Computed values

Formula, Symmetry, Case, Theory, Remark, Result
SnGeSi4, "I-4m2, No. 119", (001) plane strained biaxially by -0.75%, PET-OMat-S (machine-learned potential), -, "energy relative to the unstrained cell 1.038 meV/atom; mean in-plane stress, positive in tension -0.970 GPa"
Zn2SSe, I-42d, +1% biaxial strain in the (110) plane, PBEsol, -, "energy relative to the unstrained cell 1.700 meV/atom; mean in-plane stress, positive in tension 1.308 GPa"
WNi4, I4/m, -2.4% uniaxial strain along [110], MEAM (force field), -, "energy relative to the unstrained cell 4.562 meV/atom; uniaxial stress, positive in tension -5.331 GPa"
CoPS, "Pmn21, No. 31", uniaxial strain ε = -1% along [100], MS-PBEl, -, "energy relative to the unstrained cell 1.126 meV/atom; uniaxial stress, positive in tension -2.579 GPa"
PrIrPt, Imma, -1% uniaxial strain along [100], MACE-MPA-0 (machine-learned potential), -, "energy relative to the unstrained cell 0.806 meV/atom; uniaxial stress, positive in tension -1.315 GPa"
AgCuHgGeSe4, "I-4, No. 82", (100) plane strained biaxially by -1%, r2SCAN, -, "energy relative to the unstrained cell 0.805 meV/atom; mean in-plane stress, positive in tension -0.534 GPa"
K3HCl2, P-3m1, -0.75% uniaxial strain along [11-20], PET-OMat-S (machine-learned potential), -, "energy relative to the unstrained cell 0.094 meV/atom; uniaxial stress, positive in tension -0.139 GPa"
AgCu2I4, "P-42m, No. 111", (001) plane strained biaxially by -1.2%, PET-MAD-S 1.6 (machine-learned potential), -, "energy relative to the unstrained cell 0.672 meV/atom; mean in-plane stress, positive in tension -0.223 GPa"
TiTaNi2Al4, "Pmm2, No. 25", uniaxial strain ε = -3% along [001], EAM (force field), doubtful: it relaxed to a cell whose proportions differ from the given one's by over 8%, "energy relative to the unstrained cell 2.750 meV/atom; uniaxial stress, positive in tension -2.023 GPa"
BeZn4SeTe4, Imm2, +1% biaxial strain in the (100) plane, r2SCAN, -, "energy relative to the unstrained cell 1.780 meV/atom; mean in-plane stress, positive in tension 1.079 GPa"
InGaAl4P6, "P3m1, No. 156", "-3% (0001) biaxial strain, out-of-plane dimension fixed", MS0, -, "energy relative to the unstrained cell 27.07 meV/atom; mean in-plane stress, positive in tension -7.250 GPa"
ordered In0.2Ga0.8P0.2As0.8, "R3m, No. 160", (0001) plane strained biaxially by +1.5%, r²SCAN+D4, -, "energy relative to the unstrained cell 5.119 meV/atom; mean in-plane stress, positive in tension 2.307 GPa"
TiGeO4, I-4m2, -3.6% biaxial strain in the (110) plane, rigid-ion Morse (force field), -, "energy relative to the unstrained cell 33.10 meV/atom; mean in-plane stress, positive in tension -14.18 GPa"
BaZnO2, Cmcm, +3% biaxial strain in the (010) plane, PBEsol, -, "energy relative to the unstrained cell 13.41 meV/atom; mean in-plane stress, positive in tension 4.742 GPa"
pseudowollastonite-type SrSiO3, -, (001) plane strained biaxially by +1.2%, rigid-ion Morse (force field), -, "energy relative to the unstrained cell 0.783 meV/atom; mean in-plane stress, positive in tension 0.665 GPa"
ordered Cd0.5Hg0.25Zn0.25Se, "Cm, No. 8", (001) plane strained biaxially by +1.6%, PBEsol, -, "energy relative to the unstrained cell 2.661 meV/atom; mean in-plane stress, positive in tension 0.990 GPa"
Mg2PbSiSb4, "I-4, No. 82", (001) plane strained biaxially by -0.8%, vdW-DF2, -, "energy relative to the unstrained cell 0.626 meV/atom; mean in-plane stress, positive in tension -0.342 GPa"
In5GaAs2Sb4, C2, +4.5% biaxial strain in the (001) plane, PET-OMAD-S (machine-learned potential), -, "energy relative to the unstrained cell 26.16 meV/atom; mean in-plane stress, positive in tension 2.848 GPa"
ordered BeZnTe0.5Se1.5, "Pm, No. 6", (100) plane strained biaxially by +2%, PBEsol, -, "energy relative to the unstrained cell 7.200 meV/atom; mean in-plane stress, positive in tension 2.690 GPa"
ordered SrRu2GeAs0.5P0.5, "Amm2, No. 38", (100) plane strained biaxially by +2%, HSEsol+SOC, -, "energy relative to the unstrained cell 9.155 meV/atom; mean in-plane stress, positive in tension 3.889 GPa"
wolframite-type InVO4, P2/c, -3% biaxial strain in the (001) plane, PBEsol, -, "energy relative to the unstrained cell 17.95 meV/atom; mean in-plane stress, positive in tension -9.074 GPa"
KInCl3, R3, -0.5% biaxial strain in the (0001) plane, PET-OMAD-S (machine-learned potential), -, "energy relative to the unstrained cell 0.142 meV/atom; mean in-plane stress, positive in tension -0.103 GPa"
Ga2AlP3, "P3m1, No. 156", (0001) plane strained biaxially by +1%, PBEsol, -, "energy relative to the unstrained cell 2.177 meV/atom; mean in-plane stress, positive in tension 1.871 GPa"
FeB, "Cmcm, No. 63", (001) plane strained biaxially by +1.2%, MACE-MPA-0 (machine-learned potential), -, "energy relative to the unstrained cell 2.403 meV/atom; mean in-plane stress, positive in tension 4.145 GPa"
ZnSnF6, "R-3, No. 148", (0001) plane strained biaxially by +1.5%, PBEsol, -, "energy relative to the unstrained cell 0.441 meV/atom; mean in-plane stress, positive in tension 0.346 GPa"
YScAl2N4, "P2/m, No. 10", (001) plane strained biaxially by +1.2%, mBEEF, -, "energy relative to the unstrained cell 4.606 meV/atom; mean in-plane stress, positive in tension 6.030 GPa"
diamond (C), -, uniaxial strain ε = -0.5% along [110], r2SCAN, -, "energy relative to the unstrained cell 0.590 meV/atom; uniaxial stress, positive in tension -6.049 GPa"
Ag2CdSnSe4, "I-42m, No. 121", (110) plane strained biaxially by +4.5%, optB88-vdW, -, "energy relative to the unstrained cell 23.11 meV/atom; mean in-plane stress, positive in tension 2.809 GPa"
ordered In0.25Al0.75Sb0.25As0.75, "P3m1, No. 156", (10-10) plane strained biaxially by -3%, r2SCAN, -, "energy relative to the unstrained cell 20.23 meV/atom; mean in-plane stress, positive in tension -4.290 GPa"
Ba3Sc2Cu2O5S2, I4/mmm, "-2.25% uniaxial strain along [001], other dimensions held", MACE-MPA-0 (machine-learned potential), -, "energy relative to the unstrained cell 2.586 meV/atom; uniaxial stress, positive in tension -2.195 GPa"
CaFe2Si2, "I4/mmm, No. 139", "[100] axis strained by +2%, remaining dimensions unchanged", HSE12, doubtful, "energy relative to the unstrained cell 3.050 meV/atom; uniaxial stress, positive in tension 2.849 GPa"
RbCl2F, P4/mmm, "+1% uniaxial strain along [100], other dimensions held", SCAN, -, "energy relative to the unstrained cell 0.046 meV/atom; uniaxial stress, positive in tension 0.313 GPa"